Calculated properties

Calculations on CrB-type YGe (space group Cmcm) ((001) biaxial strain, ε = -1.6%) with PBEsol yield a frequency of the lowest Γ-point optical mode (negative values denote imaginary frequencies) of 114.2 cm⁻¹.
Calculations on BaHf2As2 (space group I4/mmm) with PBEsol yield a formation energy from the elements of -0.85 eV/atom.
With PET-MAD-S 1.6 (machine-learned potential), we obtain for RbNS3 (space group R3m) a formation energy from the elements of -0.11 eV/atom.
With r2SCAN, we obtain for Sn4SSe2Te (space group P2/m) (at the lattice parameters of Pb4SSe2Te) a frequency of the lowest Γ-point optical mode (negative values denote imaginary frequencies) of -117.1 cm⁻¹.